First-principles data

transition state for the protolysis reaction RhCl₃ + (CH₃)₂NNH₂ → Rh(CH₃N(CH₃)NH)Cl₂ + HCl in the gas phase, singlet path by ωB97X-D3(BJ) -> length of the breaking Rh–Cl bond 2.51 Å, Rh-Cl Mayer bond order (breaking bond) 0.45, length of the breaking H–N bond 1.46 Å, H-N Mayer bond order (breaking bond) 0.21, r(Rh–N) for the bond being formed 1.97 Å, Mayer's bond order for the nascent rhodium-nitrogen bond 1.32